## K₂S₂O₅ (space group P2₁/m)
r2SCAN shifted to the HSE06 gap results
refractive index at long wavelengths: 1.63
electronic permittivity: 2.66
refractive index at 589 nm: 1.66
birefringence at long wavelengths: 0.143
birefringence at 589 nm: 0.176
Abbe number: 32

## La₂Pt₃AuSn₄ (space group P4̄m2)
r2SCAN results
nearest neighbours (Pt–Sn): 2.61 Å
nearest neighbours (Au–Sn): 2.72 Å
nearest neighbours (La–Pt): 3.49 Å

## Ni2RuRh2 (space group P-3m1)
r2SCAN results
interband ε2 (0.5 eV): 184
interband ε2 (0.75 eV): 119
interband ε2 (1 eV): 91
interband ε2 (1.25 eV): 74
interband ε2 (1.5 eV): 54
interband ε2 (2 eV): 30

## AlPSe2S2 (space group P1)
r2SCAN+rVV10 results
volume: 24 Å³/atom

## 6R-PbI2 (space group R-3m)
r2SCAN+rVV10 results
electron mass (in the ab plane): 0.28 m_e
electron mass (along c): 2.5 m_e

## AgReBr₆ (space group R3̄)
r2SCAN+rVV10 results
energy of formation: -0.4 eV/atom

## LaNiN₃ (space group C2/m)
r2SCAN shifted to the HSE06 gap results
computed onset above band gap: 0.47 eV
onset of direct absorption at 10 per μm: 1.68 eV
direct absorption at 589 nm: 8.2 per μm
efficiency of an ideal solar cell 0.5 μm thick by direct absorption: 19.9 %

## Pt₂PdGe (space group Fmmm)
r2SCAN results
resistivity times mean free path along worst axis: 65.7 ×10⁻¹⁶ Ω m²

## CsLuP₂Se₇ (space group C2)
r2SCAN+rVV10 results
gap slope with pressure: -44.1 meV/GPa
computed gap slope with log volume: 0.76 eV
computed least direct gap slope with log volume: 0.76 eV
hydrostatic bulk modulus: 17.2 GPa

## Hg₉(AsO₄)₄ (space group R3c)
r2SCAN results
electron mass (in the ab plane): 1.8 m_e
electron mass (along c): 0.66 m_e

## K₃CdPu₂O₉ (space group P3̄m1)
r2SCAN results
net spin moment (with spin-orbit coupling): 0.90 μB per formula unit

## rubidium tetraperoxotantalate (Rb₃Ta(O₂)₄) (space group I4̄2m)
r2SCAN results
hole mass (in the ab plane): 4.7 m_e

## Ti3Ni4Bi2Sb2 (space group I-42m)
r2SCAN results
energy of formation: -0.5 eV/atom

## La₄SiTeSe₂ (space group P2/m)
r2SCAN+rVV10 results
field gradient Vzz (Si): 0.24 ×10²¹ V/m²
field gradient's asymmetry (Si): 0.91
field gradient Vzz (Te): -2.65 ×10²¹ V/m²
field gradient's asymmetry (Te): 0.79

## LiScPdAl (space group F-43m)
r2SCAN results
absorption of a small sphere in water (400 to 700 nm): 14 μm²/μm³
absorption of a small sphere in water (700 to 1350 nm): 8.2 μm²/μm³

## Ba₅Sr₂Au (space group Cmc2₁)
r2SCAN results
volume: 54 Å³/atom

## Sc2Zr2BiAs (space group I4mm)
r2SCAN results
quadrupole coupling size (Bi): 83.2 MHz
highest NQR line (Bi): 13.9 MHz
field gradient Vzz (As): -2.91 ×10²¹ V/m²
field gradient's asymmetry (As): 0.00
quadrupole coupling size (As): 21.9 MHz
highest NQR line (As): 10.9 MHz

## rock salt neptunium bismuthide
r2SCAN+rVV10 results
wavelength (dip in reflectance): 480 nm
reflectance (dip in reflectance): 38 %

## SrPd₂Sn (space group Pnma)
r2SCAN results
plasma frequency: 3.33 eV
rms Fermi velocity: 4.64 ×10⁵ m/s
resistivity times mean free path: 22.1 ×10⁻¹⁶ Ω m²
lowest plasma frequency: 2.70 eV
highest plasma frequency: 4.08 eV
resistivity times mean free path along best axis: 15.5 ×10⁻¹⁶ Ω m²

## MnIr₂ (space group Pnma)
r2SCAN results
energy of formation: -0.2 eV/atom

## Cs₂SiTeSe₂ (space group C2/m)
r2SCAN+rVV10 results
volume: 39 Å³/atom

## TlLa(SO₃)₂ (space group C2/c)
r2SCAN results
volume: 17 Å³/atom

## Cu₃(TeO₃)Cl₃ (space group P1̄)
r2SCAN results
shear modulus: 17.0 GPa
Young's modulus: 44.0 GPa
Poisson ratio: 0.30
density: 4.45 g/cm³
hydrostatic bulk modulus: 31.6 GPa
universal anisotropy index: 1.9

## Ce₆Mg₂₃Sn (space group Fm3̄m)
r2SCAN results
field gradient Vzz (Sn): 0.08 ×10²¹ V/m²
field gradient's asymmetry (Sn): 0.12

## LiCa4B3N6 (space group Im-3m)
r2SCAN results
electrons per atom (filled shells, B 2p): 1.6
band centre from the valence band top (filled shells, B 2p): -3.40 eV
electrons per atom (filled shells, N 2p): 4.4
band centre from the valence band top (filled shells, N 2p): -2.44 eV

## V₁₂PtSn₃ (space group Pmmm)
r2SCAN results
mean Bader charge (V): 0.50 e
mean Bader charge (Pt): -2.26 e
mean Bader charge (Sn): -1.25 e

## Ba6AuP3 (space group P21/m)
r2SCAN+rVV10 shifted to the HSE06 gap results
computed onset above band gap: 0.09 eV
onset of direct absorption at 10 per μm: 0.54 eV
direct absorption at 589 nm: 23 per μm
efficiency of an ideal solar cell 0.5 μm thick by direct absorption: 1.9 %

## yttrium tantalate (YTaO₄) (space group P2₁/c)
r2SCAN results
field gradient Vzz (Y): 6.80 ×10²¹ V/m²
field gradient's asymmetry (Y): 0.31
field gradient Vzz (Ta): -10.8 ×10²¹ V/m²
field gradient's asymmetry (Ta): 0.95
quadrupole coupling size (Ta): 829 MHz
highest NQR line (Ta): 160 MHz

## Sr₃AtO₆ (space group R3̄)
r2SCAN results
field gradient Vzz (Sr): -3.45 ×10²¹ V/m²
field gradient's asymmetry (Sr): 0.52
quadrupole coupling size (Sr): 25.5 MHz
highest NQR line (Sr): 4.15 MHz

## Sr₄O₃F₂ (space group C2/m)
r2SCAN results
energy above hull: 81 meV/atom
cohesive energy: 5.26 eV/atom
density: 4.25 g/cm³

## NdCdTl (space group P6₃/mmc)
r2SCAN results
reflectance (450 nm): 50 %
reflectance (550 nm): 50 %
reflectance (633 nm): 51 %
reflectance (650 nm): 51 %

## C₆H₁₀Ba₂O₁₂S₂ (space group P2₁/m)
r2SCAN+rVV10 results
electron density of states mass: 8.0 m_e
effective density of conduction states at 300 K: 5.7e+20 per cm³
distance to the next conduction band: 0.00 eV
hole mass: 23 m_e
hole density of states mass: 11 m_e
effective density of valence states at 300 K: 9.2e+20 per cm³